| Crystal | System | Theory | Remark | ²⁰⁷Pb isotropic hyperfine constant A_iso [MHz] | b for ²⁰⁷Pb (A∥ = a + 2b) [MHz] |
|---|---|---|---|---|---|
| monoclinic zirconium dioxide | Pb(Zr) center, charge -1, spin 1/2, about C1 symmetry, nucleus: Pb with 7 O at 2.17 to 2.48 Å, part of the defect and with the most spin | PBEsol on HSE06 geometries | this charge is never the stable one; the isotropic part lacks core polarization | 36098 | 19.0 |